Simulation summary

amorphous SiO2 surface bearing 4.1 OH groups per nm², reaction O-H* + Hf(MeCp)2Me(OMe) → O-Hf(MeCp)2Me* + MeOH (Hf(MeCp)2Me(OMe) = methoxo(methyl)bis(methylcyclopentadienyl)hafnium) at a full inhibitor layer of (dimethylamino)trimethylsilane (bound by SiMe3(NMe2) + H* → SiC3H9* + C2H7N; 2.8 per nm²), less one molecule per cell,, cell footprint 1.45 nm² by optB88-vdW//r2SCAN+rVV10 (remark: not checked against measurements; an unconfirmed saddle; one patch of a glass that a learned potential made; the slab has a lower form) → E_TS relative to the separated reactants -0.47 eV, surface reaction barrier starting from the adsorbed state 0.79 eV, inhibitor-induced shift in transition-state energy (inhibited minus uninhibited surface, each at its best site) 0.69 eV
bare Ru(0001), reaction HfCp(NMe2)3 → C11H22HfN3* + H* (by C-H scission; HfCp(NMe2)3 = (cyclopentadienyl)tris(dimethylamido)hafnium) at a full inhibitor layer of acetic acid (bound by AcOH → C2H3O2* + ½ H2; 7.6 per nm²), 1.57 nm² cell by rev-vdW-DF2//r2SCAN+rVV10 (remark: not checked against measurements; from a constrained structure, not a true saddle; the inhibitors move aside, over an unknown barrier) → E_TS relative to the separated reactants 4.26 eV, surface reaction barrier starting from the adsorbed state 4.75 eV, inhibitor-induced shift in transition-state energy (inhibited minus uninhibited surface, each at its best site) 6.59 eV
amorphous Si3N4 film surface with NH2 and NH site densities of 4.3 and 4.3 nm⁻², respectively, reaction N-H* + HfCp(NMe2)3 → N-Hf(C5H5)(NMe2)2* + HNMe2 (HfCp(NMe2)3 = (cyclopentadienyl)tris(dimethylamido)hafnium) at a full inhibitor layer of pivalic acid (bound by tBuCOOH + NH2* → C5H9O2* + NH3; 3.4 per nm²), less one molecule per cell,, cell footprint 1.16 nm² by ωB97M-V//r2SCAN+rVV10 (remark: not checked against measurements; from a constrained structure, not a true saddle; its edge-sharing tetrahedra may be unusually reactive; one patch of a glass that a learned potential made; the slab has a lower form) → E_TS relative to the separated reactants 2.80 eV, surface reaction barrier starting from the adsorbed state 3.72 eV, inhibitor-induced shift in transition-state energy (inhibited minus uninhibited surface, each at its best site) 3.34 eV